First-principles data

Crystal & Space group & Method & Maximum local magnetic moment [Bohr magnetons] & Magnetisation μ_0M [T] & Absolute value of the spin polarization at E_F [%] & Energy of the lowest non-ferromagnetic order relative to the ferromagnetic state [meV per magnetic atom] \\
\hline
FeMn₅ & Cmmm, #65 & r2SCAN meta-GGA & 3.53 & 0.00 & 0.00 & -181 \\
Fe3NiH & Pm-3m & r2SCAN meta-GGA & 2.51 & 2.11 & 75 & 147 \\